Calculated properties

Within transition-state theory on HSE06-D3(BJ)//r²SCAN+rVV10 with a CCSD(T) cluster correction, the etch step (*Si)3Si(OH) + HF(g) + H2O(g) → (*Si)3SiF + H2O(g) + H2O(g) (HF replacing OH, with H2O as the proton's relay) on Si(111):OH (one OH bound to each first-layer Si) (1.15 nm² surface cell) (remark: r2SCAN+rVV10 missed its lab check on barriers; a higher saddle may lie on the way; the products lie above the transition state) is found to have a common logarithm of the rate coefficient in s⁻¹ for crossing the barrier from the adsorbed state at 25 °C of -5.8, a common logarithm of the rate coefficient in s⁻¹ for crossing the barrier from the adsorbed state at 250 °C of 2.2 and a common logarithm of the rate coefficient in s⁻¹ for crossing the barrier from the adsorbed state at 600 °C of 6.4.
The reaction Si-N-H* + Si2Cl6 → Si-N-Si(SiCl3)Cl2* + HCl (next cycle's ligand exchange; following N-H* + SiCl4 → N-SiCl3* + HCl and then N-SiCl3* + NH3 → N-SiCl2(NH2)* + HCl and then N-SiCl2(NH2)* + NH3 → N-SiCl(NH2)2* + HCl and then N-SiCl(NH2)2* + NH3 → N-Si(NH2)3* + HCl; the grafted Si is bonded to one NH of the surface; SiCl3 = trichlorosilyl) on β-Si3N4(0001) with 6.0 NH2 and 6.0 NH per nm² (1.50 nm² cell) was studied in transition-state theory on r²SCAN+rVV10 (remark: this method missed its lab check on barriers; the products lie above the transition state), where its common logarithm of the rate coefficient in s⁻¹ for reaction from the adsorbed state at T = 100 °C equals 10.9, its common logarithm of the rate coefficient in s⁻¹ for reaction from the adsorbed state at T = 200 °C equals 11.5, its common logarithm of the rate coefficient in s⁻¹ for reaction from the adsorbed state at T = 300 °C equals 11.9 and its common logarithm of the rate coefficient in s⁻¹ for reaction from the adsorbed state at T = 400 °C equals 12.2.